DFT results

Calculations on the C-Sc pair (C_O–Sc_Zr) in monoclinic ZrO2 in P21/c (charge 0, spin 1/2, on the O site with 3 Zr at a mean 2.09 Å, about C1 symmetry, nucleus: Zr with 6 O at 2.11 to 2.29 Å and 1 C at 2.22 Å, 2.22 Å from the atom with the most spin) with DD-PBE0 on HSE06 geometries (remark: this charge is never the stable one; the isotropic part is numerically unsure by about 3 MHz; the isotropic part lacks core polarization) yield an isotropic ⁹¹Zr hyperfine coupling a of -22.4 MHz.